Calculated properties

Ni5Sn3 in Cmmm by GAM -> density of states within about 0.4 eV of the Fermi energy 0.550 states/eV per atom